First-principles data

Task: estimate the r²SCAN result for a (11-20)-oriented CdO surface (space group P6_3/mmc) (9.6 Å slab).
Answer: specific surface energy 0.94 J m-2
Measurements on CdO (Fm-3m) find a mean surface energy of 0.5 J/m² (rough surface enthalpy from heat of dissolution of powder, heat of solution calorimetry).

Q: What does MS-B86bl give for a (1 0 0)-oriented SrScAs surface (space group P4/nmm) (14.9 Å slab) (remark: doubtful: it includes the strain energy of another functional's geometry)?
A: The specific surface energy is 0.73 J m-2.

Q: What does PET-OMat-S (machine-learned potential) give for a (0 1 0)-oriented CoPTe surface (space group P2_1/c) (14.4 Å slab)?
A: The specific surface energy is 0.83 J m-2.

Task: estimate the vdW-DF3-opt1 result for a (11-20)-oriented K2CuIrH6 surface (space group P-3m1) (11.3 Å slab) (remark: doubtful: it includes the strain energy of another functional's geometry).
Answer: specific surface energy 0.42 J m-2

Task: estimate the PET-MAD-S 1.6 (machine-learned potential) result for a (11-20)-oriented Al4N3P surface (space group P3m1) (8.2 Å slab).
Answer: specific surface energy 1.16 J m-2

Q: What does r²SCAN give for a (1 0 0)-oriented LaAgOSe surface (space group P4/nmm) (10.2 Å slab)?
A: The specific surface energy is 0.90 J m-2.

Q: What does GGA-PBEsol give for a (0 1 0)-oriented In6AsSb5 surface (space group Amm2) (8.9 Å slab)?
A: The specific surface energy is 0.46 J m-2.

Q: What does HSE give for a (11-20)-oriented Ba2PdSe surface (space group R-3m) (6.8 Å slab)?
A: The specific surface energy is 0.62 J m-2.

Q: What does r²SCAN give for a (1 1 0)-oriented Ta2SnO6 surface (space group C2/m) (10.6 Å slab)?
A: The specific surface energy is 0.59 J m-2.

Q: What does r²SCAN give for the (110) surface of Mo3Cr4 (space group I4/mmm) (10.5 Å film)?
A: The specific surface energy is 3.03 J m-2.

Q: What does GGA-PBEsol give for a (1 0 1)-oriented ZrV2Ga4 surface (space group I4/mmm) (12.0 Å slab)?
A: The specific surface energy is 1.75 J m-2.

Q: What does r²SCAN give for the (110) surface of Y2TeSe (space group P4mm) (14.5 Å film)?
A: The specific surface energy is 0.44 J m-2.

Task: estimate the r2SCAN+rVV10 result for a (1 0 0)-oriented CrIr2Rh surface (space group I-4m2) (3.8 Å slab) (remark: doubtful: it includes the strain energy of another functional's geometry).
Answer: specific surface energy 2.98 J m-2

Q: What does MACE-MPA-0 (machine-learned potential) give for a (0 0 1)-oriented SrNi2In2 surface (space group C2/m) (9.6 Å slab)?
A: The specific surface energy is 0.78 J m-2.

Q: What does MACE-MPA-0 (machine-learned potential) give for a (0 1 0)-oriented Ti3VC2N2 surface (space group Cm) (7.4 Å slab)?
A: The specific surface energy is 2.83 J m-2.

Q: What does GGA-PBEsol give for a (1 1 0)-oriented Ni3AuZn2 surface (space group P4/mmm) (7.9 Å slab)?
A: The specific surface energy is 1.70 J m-2.

Q: What does LDA give for a (0 1 0)-oriented YNiAl3 surface (space group Pnma) (8.0 Å slab) (remark: doubtful: it includes the strain energy of another functional's geometry)?
A: The specific surface energy is 1.77 J m-2.

Q: What does r²SCAN give for a (10-10)-oriented CaMgAl surface (space group P-62m) (6.8 Å slab)?
A: The specific surface energy is 0.95 J m-2.

Task: estimate the EAM (force field) result for a (1 1 0)-oriented Zr2TiAu surface (space group P4/mmm) (6.6 Å slab).
Answer: specific surface energy 1.31 J m-2

Q: What does PET-OMAD-S (machine-learned potential) give for a (11-20)-oriented Ge3Si2C surface (space group P3m1) (9.3 Å slab)?
A: The specific surface energy is 0.91 J m-2.

Q: What does HSE give for a (10-10)-oriented Mg3Y3IrPt2 surface (space group P-62m) (6.3 Å slab) (remark: doubtful: it includes the strain energy of another functional's geometry)?
A: The specific surface energy is 1.22 J m-2.

Task: estimate the GGA-PBEsol result for the (001) surface of Rh8Sn (space group I4/mmm) (7.7 Å film).
Answer: specific surface energy 2.46 J m-2

Q: What does PET-OMat-S (machine-learned potential) give for a (1 0 0)-oriented PtPd4Ni4 surface (space group I4/mmm) (8.0 Å slab)?
A: The specific surface energy is 1.77 J m-2.

Task: estimate the LDA (VWN) result for a (0 0 1)-oriented cubic CrN surface (4.1 Å slab) (remark: not the ground state; doubtful: it includes the strain energy of another functional's geometry).
Answer: specific surface energy 0.97 J m-2

Q: What does HSE give for a (1 1 0)-oriented Pb2SeTe surface (space group P4/nmm) (9.4 Å slab)?
A: The specific surface energy is 0.16 J m-2.

Task: estimate the HSEsol result for a (1 0 0)-oriented Hf2Co2In surface (space group P4/mbm) (10.6 Å slab) (remark: doubtful: it includes the strain energy of another functional's geometry).
Answer: specific surface energy 2.10 J m-2

Q: What does HSE give for the (10-10) surface of ScTiSnN (space group P63mc) (13.7 Å film) (remark: doubtful: it includes the strain energy of another functional's geometry)?
A: The specific surface energy is 1.90 J m-2.

Task: estimate the r²SCAN result for a (1 0 0)-oriented Ga4AlAs5 surface (space group Imm2) (8.1 Å slab).
Answer: specific surface energy 0.75 J m-2

Task: estimate the r²SCAN result for a (1 1 0)-oriented MoRh3Al2 surface (space group P4/mmm) (6.1 Å slab).
Answer: specific surface energy 2.42 J m-2

Task: estimate the GGA-PBEsol result for a (0 1 0)-oriented Y2ScAlN4 surface (space group C2/m) (8.1 Å slab).
Answer: specific surface energy 2.29 J m-2

Task: estimate the GGA-PBEsol result for a (10-10)-oriented Sc4RhPd2Au surface (space group R-3m) (5.3 Å slab).
Answer: specific surface energy 1.50 J m-2

Task: estimate the HSE12s result for a (0 1 0)-oriented Pb4SnSe4Te surface (space group Cm) (6.5 Å slab) (remark: doubtful: it includes the strain energy of another functional's geometry).
Answer: specific surface energy 0.40 J m-2